| crystal | system | method | remark | result |
|---|---|---|---|---|
| atomic Cl adsorbed on Si-terminated tetragonal MoSi2(112) precovered with 4.8 Cl per nm² | 1.24 nm² cell | optB88-vdW//rev-vdW-DF2 | the same calculation in rev-vdW-DF2 missed its lab check on clean surfaces; the surface itself rearranges; the layer rearranges into a higher form than its reference, and a lower one may exist | E_ads (negative if bound) -3.21 eV; ΔE_ads relative to the clean surface (positive = weaker adsorption) 0.56 eV |
| layered hexagonal (held flat) GaN with B on 16.7% of the cation sites | clamped to the wurtzite phase's (0001) plane at +2% biaxial strain, one quasi-random Ga40B8N48 cell | DFT (LDA) | the same calculation in HSE06 missed its lab check | calculated band gap (counting any defect levels) 1.8 eV |
| initially bare W(110), then modified (added Cl: 10.6 per nm²) | recoil ejection of Cl from the surface, kick along the outward normal to the Cl atom, which has 1 Cl-W bond to the surface and is outermost, 0.85 nm² cell at 0 K | DFT (r2SCAN) | - | chlorine–tungsten bond length to the surface before the kick 2.38 angstrom; QTAIM charge of the kicked Cl atom prior to the kick -0.56 e; average QTAIM charge of the W atoms directly bonded to it before the impulse 0.35 e |
| an isolated pair of neutral Ca and Bi atoms | lowest electronic state found, head-on collision, by centre-of-mass energy | scalar-relativistic CCSD(T) | not checked against measurements; lacks spin-orbit coupling, which matters here | apsis of the collision at 3 eV 2.164 angstrom; apsis of the collision at 10 eV 1.835 angstrom; apsis of the collision at 30 eV 1.524 angstrom; apsis of the collision at 100 eV 1.192 angstrom |